rhombohedral magnesium cyanamide [R3̄m], point defect Te_{Mg}, 1 in 8
functional: HSE06
lattice parameter c: 14.17 angstrom
mean distance between the dopant and its 6 nearest neighbours: 2.518 angstrom
relative change in mean atomic volume: 7.122 %

tetragonal RbK₂ReO₄ [I4̄]
functional: PBEsol
remark: doubtful
lattice parameter c: 7.894 angstrom

tetragonal scheelite BiVO4 [I41/a], P substituting for Bi, 1 in 4
functional: HSE06
lattice parameter c: 12.30 angstrom
mean distance between the dopant and its 8 nearest neighbours: 2.571 angstrom
relative change in mean atomic volume: 7.319 %

Se2Te [C2]
functional: rev-vdW-DF2
lattice parameter c: 5.448 angstrom
density: 5.750 g/cc